Computed values

Within r2SCAN+rVV10, Ta_4 on Si(111):CH3, one CH3 per outermost Si atom (best structure from the search, no reaction with the substrate) (remark: this method missed its lab check; may include a change of the surface itself; includes a change of depth between the clusters; rests on an intact structure that is metastable against reacting with the surface) is found to have an energy to detach one atom as an isolated adatom of 5.56 eV. Within r2SCAN+rVV10, the Re cluster of 3 atoms on the hydroxylated α-Al2O3(0001) surface, with 15.3 bridging OH per nm² (best structure from the search, no reaction with the substrate) (remark: this method missed its lab check; may include a change of the surface itself) is found to have an energy to detach one atom as an isolated adatom of 3.89 eV. a supported Mg_3 cluster on bare AlN(10-10) (best structure from the search, no reaction with the substrate) was studied in GGA-PBEsol (remark: the same calculation in r2SCAN+rVV10 missed its lab check; the program warned about an electronic state), where its energy to detach one atom as an isolated adatom equals 0.07 eV. Within r2SCAN+rVV10, a 5-atom Pd cluster on Rh(111) (lowest form found, unreacted with the surface) (remark: this method missed its lab check; a larger cell may hold a lower, longer shape; the program warned about an electronic state; the slab's magnetism may be an artefact) is found to have an energy to detach one atom as an isolated adatom of 0.65 eV.